DFT results

With TM, we obtain for Co2PdNi2 (R-3m) a density of states within about 0.2 eV of the Fermi level of 1.139 states/eV per atom, a spin polarisation near the Fermi level of -70.25 % and a largest spin moment on one atom of 1.764 μB. Calculations on the (11-20) surface of Zr4GaPN2 (P-6m2) (8.3 Å film) with HSE06 yield a density of states within about 0.2 eV of the Fermi level of 0.343 states/eV per atom. With HSE12s, we obtain for the (11-20) surface of ScHfN2 (R-3m) (7.9 Å film) a density of states within about 0.2 eV of the Fermi level of 0.421 states/eV per atom. With r2SCAN, we obtain for the (110) surface of RuPt4Pd (P4/mmm) (5.8 Å film) a density of states within about 0.2 eV of the Fermi level of 1.322 states/eV per atom. Calculations on the (11-20) facet of Zr2AlC (R-3m) (9.9 Å thick layer) with HSE06 yield a density of states within about 0.2 eV of the Fermi level of 0.537 states/eV per atom. With MS-B86bl, we obtain for the (100) facet of BaAg2Sn2 (I4/mmm) (9.6 Å thick layer) a density of states within about 0.2 eV of the Fermi level of 0.440 states/eV per atom. Calculations on the (10-10) facet of ZrNiGe (P6_3mc) (3.5 Å thick layer) with HSE06 yield a density of states within about 0.2 eV of the Fermi level of 0.808 states/eV per atom. With r2SCAN, we obtain for the (100) facet of MgLaCu2Al (I-4m2) (4.1 Å thick layer) (remark: doubtful) a density of states within about 0.2 eV of the Fermi level of 0.908 states/eV per atom. Calculations on the (110) facet of Cu4Si (I4/m) (11.9 Å thick layer) with r2SCAN yield a density of states within about 0.2 eV of the Fermi level of 0.285 states/eV per atom. Calculations on the (110) facet of RuPt (P4/mmm) (11.4 Å thick layer) with r2SCAN yield a density of states within about 0.2 eV of the Fermi level of 1.395 states/eV per atom. Calculations on a (110) thin film of BaGa2Al4 (approximately 9 Å thick, indexed in the ordered unit cell, with Si on the outermost Ga sites) with r2SCAN (remark: doubtful) yield a density of states within about 0.2 eV of the Fermi level of 0.250 states/eV per atom. Calculations on the (110) facet of TaRu2In (Fm-3m) (8.9 Å thick layer) with BEEF-vdW (remark: doubtful) yield a density of states within about 0.2 eV of the Fermi level of 0.634 states/eV per atom. Calculations on Ta3MoSi2 (Fmm2) with HSE06 yield a density of states within about 0.2 eV of the Fermi level of 0.567 states/eV per atom. Calculations on GaAlNAs (Pmn2_1) with PBEsol+D3 yield a density of states within about 0.2 eV of the Fermi level of 0.066 states/eV per atom. Calculations on the (110) facet of UNi2In (Fm-3m) (9.0 Å thick layer) with PBEsol yield a density of states within about 0.2 eV of the Fermi level of 1.858 states/eV per atom, a spin polarisation near the Fermi level of 57.46 % and a largest spin moment on one atom of 1.915 μB. With TASK, we obtain for Pt4Ag (C2/m) a density of states within about 0.2 eV of the Fermi level of 1.266 states/eV per atom. Calculations on the (101) facet of Co3Si (I4/mcm) (4.0 Å thick layer) with HSE06 yield a density of states within about 0.2 eV of the Fermi level of 0.218 states/eV per atom, a spin polarisation near the Fermi level of 13.24 % and a largest spin moment on one atom of 1.984 μB. Calculations on a (100) thin film of IrO2 (with a thickness of about 9 Å) with r2SCAN yield a density of states within about 0.2 eV of the Fermi level of 0.691 states/eV per atom. Calculations on the (110) surface of FeCoNi3 (Cmcm) (13.8 Å film) with r2SCAN yield a density of states within about 0.2 eV of the Fermi level of 0.735 states/eV per atom, a spin polarisation near the Fermi level of -60.91 % and a largest spin moment on one atom of 3.209 μB. With HSE12s, we obtain for the (100) facet of YSc2ZrSb2 (I4mm) (4.2 Å thick layer) a density of states within about 0.2 eV of the Fermi level of 1.380 states/eV per atom. With r2SCAN, we obtain for BaSrF2 (R-3m) a density of states within about 0.2 eV of the Fermi level of 0.260 states/eV per atom and a mean Fermi velocity of 2.902 10⁵ m/s. Calculations on a (010) thin film of Sr4RhAg (approximately 14 Å thick, indexed in the ordered unit cell, with Ba on the outermost Sr sites) with HSEsol yield a density of states within about 0.2 eV of the Fermi level of 0.617 states/eV per atom. Calculations on the (11-20) surface of UCuGa (P63/mmc) (9.1 Å film) with PBEsol yield a density of states within about 0.2 eV of the Fermi level of 1.584 states/eV per atom, a spin polarisation near the Fermi level of 49.10 % and a largest spin moment on one atom of 2.206 μB. With PBEsol, we obtain for a (110) thin film of Fe4IrAl5 (with a thickness of about 8 Å) a density of states within about 0.2 eV of the Fermi level of 0.840 states/eV per atom, a spin polarisation near the Fermi level of -53.56 % and a largest spin moment on one atom of 1.998 μB. With TM, we obtain for the (11-20) facet of PtBi2Se (R-3m) (4.0 Å thick layer) a density of states within about 0.2 eV of the Fermi level of 0.250 states/eV per atom. Calculations on the (110) facet of CaRhN (P4/mmm) (7.5 Å thick layer) with PBEsol yield a density of states within about 0.2 eV of the Fermi level of 0.422 states/eV per atom. With vdW-DF2, we obtain for Ti3ZnAl2 (P4/mmm) a density of states within about 0.2 eV of the Fermi level of 0.939 states/eV per atom. Calculations on the (0001) surface of ScTi3In3 (P63/m) (9.4 Å film) with HISS yield a density of states within about 0.2 eV of the Fermi level of 0.471 states/eV per atom. With vdW-DF3-opt2, we obtain for the (110) surface of Ti2CoCu (Fm-3m) (4.2 Å film) a density of states within about 0.2 eV of the Fermi level of 1.323 states/eV per atom. With MS-PBEl, we obtain for the (11-20) facet of BaMgZn2Ga2 (P-3m1) (8.8 Å thick layer) a density of states within about 0.2 eV of the Fermi level of 0.513 states/eV per atom. With r2SCAN, we obtain for the (100) facet of VWMoGe6 (Fmm2) (9.3 Å thick layer) a density of states within about 0.2 eV of the Fermi level of 0.553 states/eV per atom, a spin polarisation near the Fermi level of -2.50 % and a largest spin moment on one atom of 2.306 μB. Calculations on the (101) facet of Ca2ScPd3 (P4/mmm) (9.6 Å thick layer) with PBEsol yield a density of states within about 0.2 eV of the Fermi level of 0.611 states/eV per atom.